According to r2SCAN, WRhPt (Imm2) has an ε″ (interband, 0.5 eV) of 30, an ε″ (interband, 0.75 eV) of 29, an ε″ (interband, 1 eV) of 28, an ε″ (interband, 1.25 eV) of 32, an ε″ (interband, 1.5 eV) of 32 and an ε″ (interband, 2 eV) of 35.
At the r2SCAN level, monoclinic Ca2MgAu2Al3 (Cm) shows a Bader volume averaged over Ca sites of 14.4 Å^3, a Bader volume averaged over Mg sites of 8.6 Å^3, a Bader volume averaged over Au sites of 38.6 Å^3 and a Bader volume averaged over Al sites of 17.9 Å^3.
At the HSE06 level, monoclinic ordered Cs0.5Rb0.5SeH (Pm) shows a calculated E_g^dir of 3.63 eV, a calculated band-gap energy (incl. SOC) of 3.51 eV and a calculated lowest direct energy gap with spin–orbit effects of 3.51 eV.
At the r2SCAN level, orthorhombic Zr5Si2P2 (Cmce) (remark: metallic, and in good metals electrons carry most of the heat) shows a bulk-to-shear modulus ratio of 2.67, a speed of sound (longitudinal) of 6.11 km/s, a S-wave velocity V_S of 3.05 km/s, a Debye-averaged speed of sound of 3.43 km/s, a Debye temperature of 387 K and a minimum lattice thermal conductivity of 0.98 W/mK.